crystal  space group  case  theory  result
Pt8Cu  I4/mmm  Ni substituting for Pt (next to 2 Cu and 10 Pt), 12.5% Ni  DFT-PBEsol  lattice constant a 8.132 Å; lattice constant c 3.862 Å; mean distance from the doped site to its 12 nearest neighbours 2.683 Å; change in volume per atom -3.271 %
GeSi₁₀C  P3m1  As-on-Si substitution (site 2 of 10), 1 in 40  DFT-r2SCAN  lattice constant a 3.755 Å; lattice constant c 18.43 Å; mean distance from the doped site to its 4 nearest neighbours 2.403 Å; change in volume per atom 0.017 %
Ti₃Ni  Imm2  Co-on-Ni substitution, 1 in 9  DFT-r2SCAN  lattice constant a 2.872 Å; lattice constant b 8.869 Å; lattice constant c 4.826 Å; mean distance from the doped site to its 6 nearest neighbours 2.448 Å; change in volume per atom -0.038 %
YPtPdIn  P6₃mc  Sr-on-Y substitution, 1 in 8  DFT-r2SCAN  lattice constant a 4.572 Å; lattice constant c 9.020 Å; mean distance from the doped site to its 8 nearest neighbours 3.089 Å; change in volume per atom 1.144 %
LaAgGa₂Al  I4̄m2  -  DFT-r2SCAN  lattice constant a 4.302 Å; lattice constant c 11.04 Å
YPdZnGe2  I-4m2  -  DFT-r2SCAN  lattice constant a 4.095 Å; lattice constant c 10.72 Å
HgZn₂SSe₂  Pm  -  DFT-r2SCAN  lattice constant a 7.015 Å; lattice constant b 4.049 Å; lattice constant c 10.02 Å
Pd₄Cu₃In₂  C2/m  -  DFT-r2SCAN  lattice constant a 8.254 Å; lattice constant b 4.068 Å; lattice constant c 8.198 Å; density 10.46 g/cm³; mean distance to the nearest neighbour 2.646 Å; β of the conventional cell 102.7 °